Simulation summary

According to r²SCAN, an O atom (bonded to 3 In and 1 Zn; 2.61 Å from the defect) at an O vacancy holding one H (charge -1; as H on metal; the missing O was bonded to 2 In, 1 Ga and 1 Zn; nearest metals Zn at 1.8 Å, In at 1.8 Å, Zn at 2.5 Å, In at 2.7 Å and In at 3.5 Å) in amorphous indium gallium zinc oxide with an atomic ratio of In:Ga:Zn = 4:1:1 (remark: such values missed their lab check; a learned potential made the glass; it may ionize in a larger cell; metals trap two of the electrons, and in HSE06 such forms are almost never as stable as charge +1) has a ¹⁷O quadrupole coupling constant (C_Q) of 2.38 MHz and a η (EFG) of 0.34.

At the GGA-PBEsol level, the band of the Ga-Cl stretch of Cl bonded to Ga (mixed with the motion of the slab's own bonds; 3 modes per cell) on GaN(0001), with three Cl for every four top Ga atoms (1.0 nm² cell) (remark: not checked against measurements; the slab has an unscreened polarization field; less sure, as it couples to atoms that were held) shows an infrared band strength per cell for out-of-plane polarisation of 37 km/mol.

At the HSE06 on r2SCAN geometries level, a Ga atom (bonded to 4 O; 4.00 Å from the defect) at an O vacancy (charge 0; the missing O was bonded to 1 In, 1 Ga and 2 Zn; nearest metals In at 1.9 Å, Zn at 2.0 Å, Zn at 2.2 Å, Ga at 2.3 Å and Zn at 3.6 Å) in amorphous InGaZnO4 of low density (5.53 g/cm³) (remark: such values missed their lab check; a learned potential made the glass) shows a nuclear quadrupole coupling constant C_Q of ⁷¹Ga of 14.9 MHz.

According to transition-state theory on optB88-vdW//r2SCAN+rVV10, the reaction O-H* + Ru(tmm)(CO)3 → O-Ru(CO)3(tmm·H)* (Ru(tmm)(CO)3 = tricarbonyl(trimethylenemethane)ruthenium) at a full inhibitor layer of bis(dimethylamino)dimethylsilane (bound by SiMe2(NMe2)2 + H* → SiC4H12N* + C2H7N; 1.4 per nm²), less one molecule per cell, on Cu2O(100) model of the Cu native oxide, with 5.6 bridging OH sites per nm² (cell footprint 1.43 nm², gas pressure set to 10 Pa) (remark: not checked against measurements; the product can fall back, so it assumes a further step that takes 1 s; with estimated vibrations) has a log10 of the site-normalised net rate (s⁻¹) at 150 °C, parallel reactions not considered of -7.7, a log10 of the site-normalised net rate (s⁻¹) at 250 °C, parallel reactions not considered of -8.9 and a log10 of the site-normalised net rate (s⁻¹) at 350 °C, parallel reactions not considered of -9.6.

According to r2SCAN+rVV10 on rev-vdW-DF2 geometries, an ordered monolayer of the thiol C8H18S (R-SH → RS* + ½ H2, R = octyl) on bare Ir(111) (4.49 molecules per nm², 2 per cell) (remark: this kind of calculation missed its lab check; such changes were mostly too negative) has a ΔWF upon coating of -2.09 eV.

At the rev-vdW-DF2 level, CHNC adsorbed on Ru(0001) (remark: this method missed its lab check) shows a reaction energy to form it from the gases CH4, NH3 and H2 of 3.01 eV.

According to DFT-LDA, R-stacked bilayer MoS2 sliding from the AbA BcB to the AbA CaC configuration (biaxial strain ε = +2%, site order: bottom to top, uppercase = anion) (remark: not checked against measurements; the LDA lacks long-range dispersion) has an interlayer binding energy of 13.20 meV Å⁻².

According to PBE0-D3(BJ)//ωB97X-D3(BJ), the gas-phase dissociative ionization e⁻ + OsOCl2 → OsCl2 + O⁺ + 2 e⁻ (remark: not checked against measurements) has a thermochemical reaction threshold ΔE(0 K) of 19.45 eV.

At the r2SCAN+rVV10 level, the reaction Si-F + NH3 → Si-NH2 + HF of one molecule with one Si-F bond in 7 at.% F-doped silica glass (SiOF) modeled as Si36F8O68 (at one typical bond of length 1.58 Å, where the Si under attack is bound to F at 1.58 Å and three O at 1.61, 1.61 and 1.61 Å, and the departing F to 1 Si) (remark: this method missed its lab check on reaction energies; the glass is a bond-switching model) shows a reaction energy E_rxn (w.r.t. the isolated molecule and bare glass, by-product outgassed, negative if downhill) of 0.77 eV.

According to ωB97M-V/SMD//B3LYP-D4, the Si–Cl bond-breaking reaction of Si(SiH3)3–Cl, a cluster model for Si following halogen-based etching, with HF2⁻(aq) (with 3 extra water molecules treated explicitly, 1 mol L⁻¹ etchant, direct pathway involving no adduct) (remark: this method missed its lab check; rough, as its top isn't a saddle) has an overall free-energy barrier ΔG‡ (25 °C, largest climb from the reactants or any earlier minimum, even an off-pathway one) of 68.4 kJ/mol, a log10 of the per-bond transition state theory rate in s⁻¹ at 25 °C in 1 M etchant of 0.8 and a log10 of the dilute-limit bimolecular TST rate constant per bond in M⁻¹ s⁻¹ at 25 °C of 2.9.

At the ωB97M-V/SMD//B3LYP-D4 with 12 explicit outer waters and a learned potential's vibrations level, the aqueous conversion of [Hf(HO2)(OH)(H2O)5]²⁺ (dodecahedral, singlet, ligand bound by 1 O and 1 OH, protonated at coordinated O) to [Hf(HO2)(OH)(H2O)4]²⁺ (pentagonal bipyramidal, singlet, ligand bound by 1 O and 1 OH, protonated at coordinated O) (balanced by liquid water; ligand, in any protonation state: peroxide) (remark: not checked against measurements; unsure by about 10 kJ/mol) shows a standard Gibbs free energy change at 25 °C of 1.0 kJ/mol.

At the LAK on r2SCAN geometries level, an In atom (neighbours O at 2.06, 2.14, 2.15, 2.16 and 2.36 Å; nearest metal Zn at 2.99 Å; 5.03 Å from the defect) at an O vacancy (charge +1; the missing O was bonded to 4 Zn; nearest metals Zn at 1.9 Å, Zn at 2.1 Å, Zn at 2.3 Å, Zn at 3.1 Å and In at 3.5 Å) in amorphous indium gallium zinc oxide with an atomic ratio of In:Ga:Zn = 1:1:4 (remark: a learned potential made the glass; this form is never the stable one in HSE06) shows an integrated s spin density within the atom's PAW sphere of 0.002 electrons, an on-site p spin magnetisation within the PAW radius of 0.001 electrons and a d-orbital spin population in the atom's PAW sphere of 0.000 electrons.